DFT results

At the r²SCAN, with a whole hole level, ordered AgCdGa0.5Al0.5Te1.5Se1.5 [P1, triclinic] (element: Al, hole: whole) shows a first inflection point of the Al K-edge with a full core hole of 1562.5 eV, an energy of the first absorption maximum at the aluminum K edge in the full-core-hole (FCH) approximation of 1563.1 eV, an Al K-edge XANES first-peak cross section (full core hole) of 0.410 Mb and an energy of the strongest Al K-edge peak (full core hole) of 1563.1 eV.